Calculated properties

According to r2SCAN, AcTaO$_4$ (C2/c) (remark: without LO-TO splitting) has a highest Γ-point phonon frequency of 800 cm-1.
At the r²SCAN+rVV10 level, In$_2$SbS$_2$ (P$\bar{3}$m1) shows a formation energy from the elements of -0.5 eV per atom.
According to r²SCAN+U, Mn$_5$O$_8$ (Pmn2$_1$) has an OH adsorption free energy of 1.00 eV, an OER overpotential of 0.91 V, a reaction free energy of the OH* → O* step of 2.14 eV and an unsigned offset of the step free energy ΔG(OH → O) from 1.6 eV of 0.54 eV.
According to r2SCAN, MnCu3P2 (R-3m) has a formation energy from the elements of -0.1 eV per atom.
According to r2SCAN, Sc$_3$Ti$_3$C$_4$ (C2/m) has a shear modulus μ of 72 GPa and a Young's modulus of 181 GPa.
According to PBEsol, Sc$_4$Ir$_3$Sn (P4/mmm) has a formation energy from the elements of -0.8 eV per atom.
According to r²SCAN+rVV10, PbCdI₄ (P2₁/c) has a bulk modulus B$_0$ of 13 GPa.
According to r²SCAN+U, MgNiTi3O8 (R-3m) has a volume of 11 A^3/atom.
At the r2SCAN level, a neutral O vacancy in Ba6Zn2Ta3WO18 (I4/mmm) (O-rich) shows a formation energy of 5.8 eV.
At the r²SCAN+rVV10 level, PbInTe$_2$ (R$\bar{3}$m) shows a total magnetic moment per atom of 0.0 μB per atom.
According to r2SCAN, a (010) slab of CsRb$_{11}$(OCN)$_{12}$ (C2) has a specific surface energy of 0.3 J/m².
At the r2SCAN level, interstitial hydrogen (H$_{\mathrm{i}}$) in TaRhGe (F$\bar{4}$3m) (remark: in a cell of 12 atoms) shows a relaxation volume of one H interstitial of 2.0 Å3.
At the RPBE level, a (100) slab of Heusler Fe$_2$TiAl (remark: on the Fe side of (100), next to Fe and Ti) shows an activation barrier E$_a$ for N$_2$(ads) dissociation calculated with the RPBE functional of 0.94 eV and an E$_{TS}$ for N$_2$ dissociation in RPBE of -0.22 eV.
At the r2SCAN level, Na$_2$ScIO$_6$ (R$\bar{3}$) shows a formation energy from the elements of -1.8 eV per atom.
At the r2SCAN level, a (210) slab of A15 Nb$_3$Pt shows a WF of 4.1 eV.
At the r2SCAN level, Zr$_2$N$_2$Te (P$\bar{3}$m1) shows a volume of 17 A^3/atom.
At the r²SCAN+rVV10 level, the (0001) surface of NaLiSc2Te4 (R-3m) shows a specific surface energy of 0.4 J/m².
According to HSE06+D3, Ru$_5$Os$_3$PdPt (Pm) has a volume of 13 A^3/atom.
According to HSE06, Hg$_2$In$_8$SnSe$_3$S$_{13}$ (R3m) has a calculated minimum direct band gap of 1.09 eV.
According to HSE06, Mg4Ni3O8 (I4/mmm) has a site magnetic moment (max.) of 1.67 Bohr magnetons, a volume magnetization μ$_{0M}$ of 0.00 T and a ferromagnetic stabilization energy relative to the lowest competing magnetic order of -120 meV per magnetic atom.
According to r2SCAN, Cu$_6$Au$_3$Be$_2$Zn$_4$ (C2/m) has a density of 10.73 g/cm³, a formation energy with respect to competing phases of 54 meV/atom, a cohesive energy per atom of 3.22 eV per atom and a density of states at the Fermi level of 0.23 per eV per atom.
At the r2SCAN level, RbKHf$_6$Ti$_9$C$_{12}$O$_6$ (P312) shows a density of 7.22 g/cm³, a formation energy with respect to competing phases of 38 meV/atom, a cohesive energy per atom of 7.08 eV per atom and a density of states at the Fermi level of 0.09 per eV per atom.
According to r2SCAN, W$_{10}$FeAl (P3m1) has a bulk modulus B$_0$ of 276 GPa.
At the r²SCAN+rVV10 level, SrSeO$_3$ (P2$_1$/m) shows a total magnetic moment per atom of 0.0 μB per atom.
At the HSE06 level, GaAsO$_4$ (C222$_1$) shows a calculated minimum direct band gap of 5.41 eV.
At the HSE06 level, Ba$_2$SrH$_4$(CN$_2$) (P4/mbm) shows a calculated minimum direct band gap of 3.20 eV and a calculated E$_{gap}$ with SO coupling of 3.12 eV.
According to r2SCAN, KNbO2 (R-3m) has a total magnetic moment per atom of 0.0 μB per atom.
At the r2SCAN level, Co$_2$Fe$_2$O$_3$N (Cmm2) shows a formation energy from the elements of -0.9 eV per atom.
According to r²SCAN+U, with faces that a learned potential relaxed and DFT didn't, β-Fe$_2$O$_3$ has an E$_f$ (5 nm NP, from slabs relaxed by MLIP, not DFT) of -1.559 eV per atom.
At the r2SCAN level, a (0001) slab of YRh$_3$ (P6$_3$/mmc) shows a WF of 2.9 eV.
At the the study of doping limits (r²SCAN+rVV10, against HSE06's band edges) level, Sr3SnS (Pnma) shows a p-type Fermi level limit above E$_v$ of -0.12 eV and an n-type doping limit below the conduction band minimum of -0.48 eV.
At the r2SCAN level, Ta3Au (P4mm) shows a formation energy from the elements of -0.1 eV per atom.